Computed values

* scandium(III) tellurite (space group P21/c, #14): DFT-r2SCAN Te–O nearest-neighbor distance 1.87 Å, Sc–O nearest-neighbor distance 2.03 Å
* MgCdTe2 (space group Cm, #8), mobile holes (h⁺): r2SCAN+SOC 900 K Seebeck coefficient when doped to 1e+18 carriers per cubic centimeter 664 uV/K, 900 K Seebeck coefficient when doped to 1e+19 carriers per cubic centimeter 466 uV/K, 900 K Seebeck coefficient when doped to 1e+20 carriers per cubic centimeter 273 uV/K, 900 K Seebeck coefficient when doped to 1e+21 carriers per cubic centimeter 108 uV/K
* CsAu3S2 (space group P-3m1): r2SCAN+SOC intrinsic electrical conductivity in the a direction divided by the relaxation time at 900 K 5.1e-05 ×10¹⁸ per Ω m s, σc/τ (undoped, 900 K) 2.5e-05 ×10¹⁸ per Ω m s
* Ni5(SeO3)4Br2 (space group P-1, #2): r2SCAN+U rms vibrational amplitude of nickel along a single axis at T = 0 K 0.043 Å, rms vibrational amplitude of selenium along a single axis at T = 0 K 0.037 Å, rms vibrational amplitude of bromine along a single axis at T = 0 K 0.051 Å, rms vibrational amplitude of oxygen along a single axis at T = 0 K 0.058 Å
* scheelite-type SrMoO4 (space group I41/a), electrons: r2SCAN+SOC 900 K Seebeck coefficient when doped to 1e+18 carriers per cubic centimeter -790 uV/K, 900 K Seebeck coefficient when doped to 1e+19 carriers per cubic centimeter -592 uV/K, 900 K Seebeck coefficient when doped to 1e+20 carriers per cubic centimeter -395 uV/K, 900 K Seebeck coefficient when doped to 1e+21 carriers per cubic centimeter -206 uV/K
* ZnAlON (space group Pca21, #29), at 600 kelvin: DFT-r2SCAN phononic part of the thermal conductivity for heat flow along the crystallographic a axis 9.2 W/(m K), κL,b 5.6 W/(m K), c-axis lattice thermal conductivity 12 W/(m K)
* barium squarate (space group I4/mcm, #140): DFT-HSE06 optical dielectric constant 3.05, refractive index (RI) 1.75, Δn 0.189, optical reflectivity at photon energies below Eg 0.074, high-frequency polarizability α∞ 12.2 Å³ per formula unit
* SrGa4O7 (space group Pmn21, #31), conduction-band electrons: HSE06+SOC 600 K Seebeck coefficient when doped to 1e+18 carriers per cubic centimeter -453 uV/K, 600 K Seebeck coefficient when doped to 1e+19 carriers per cubic centimeter -259 uV/K, 600 K Seebeck coefficient when doped to 1e+20 carriers per cubic centimeter -98 uV/K